{"compound": "AuBi3", "space_group": "P4/mmm, no. 123", "system": "at 2 GPa", "method": "DFT (PBE)", "DOS near E_F (about ±0.2 eV) [states/eV per atom]": 0.457, "average band velocity magnitude at E_F [10⁵ m/s]": 11.08}